First-principles data

Crystal & System & Functional & Remark & Result \\
\hline
trisilylamine adsorbed on 4H-SiC(0001), with one OH on each top Si atom & coverage 1.02 per nm², intact & r²SCAN+rVV10 & an idealized termination & shortest nonbonded distance from Si of the adsorbed species to O of the substrate surface 3.22 Å \\
SiF4 on amorphous SiO2 with 4.1 OH/nm² & coverage 0.69 per nm², intact & r²SCAN+rVV10 & one small patch, and a learned potential made the glass; the surface is metastable, as it has a lower form & shortest nonbonded distance from Si of the adsorbed species to O of the substrate surface 3.05 Å; largest adsorption-induced change in Si-F bond length 0.012 Å \\
SiF4 on the TiN(111) surface with a full monolayer of O substituting for the next N layer & coverage 1.08 per nm², intact & r²SCAN+rVV10 & an idealized termination & shortest nonbonded distance from Si of the adsorbed species to O of the substrate surface 2.99 Å; largest adsorption-induced change in Si-F bond length 0.002 Å \\
Si2H6 adsorbed on hydroxylated rutile SnO2(110), with 4.7 terminal OH and 4.7 bridging OH per nm² & coverage 0.78 per nm², intact & r²SCAN+rVV10 & at best metastable, as a reacted form is lower in r2SCAN+rVV10 & shortest nonbonded distance from Si of the adsorbed species to O of the substrate surface 3.31 Å; largest change in silicon-silicon bond length on adsorption 0.002 Å; largest adsorption-induced change in Si-H bond length 0.002 Å \\